Simulation summary

| formula | case | theory | remark | core-level N 1s binding energy (from the vacuum level of the adsorbate-free surface, calibrated to one measured line) [eV] |
|---|---|---|---|---|
| α-cristobalite SiO2(101) with 4.9 single silanols per nm² | N atom (in C6H18N3Si; bonded to 2 C and Si; accepting an H bond from O) of the adsorbed product of the step O-H* + SiH(NMe2)3 → O-Si(NMe2)3* + H2, coverage 0.61 per nm² | HSE06 ΔSCF on r2SCAN+rVV10 geometries | its lab check passed, but had no case like this; the product may have lower forms | 404.39 |